With r²SCAN, we obtain for Mg4Cu2Zn3 [C2/m] an imaginary part of the interband dielectric function at 0.5 eV of 73, an imaginary part of the interband dielectric function at 0.75 eV of 47, an imaginary part of the interband dielectric function at 1 eV of 36, an imaginary part of the interband dielectric function at 1.25 eV of 32, an imaginary part of the interband dielectric function at 1.5 eV of 28 and an imaginary part of the interband dielectric function at 2 eV of 22.